Simulation summary

La3Bi2Te (P-3m1), neutral Te interstitial, 24-atom cell; MS0; density of electronic states g(E) within roughly 0.4 eV on either side of the Fermi level 0.336 states/eV per atom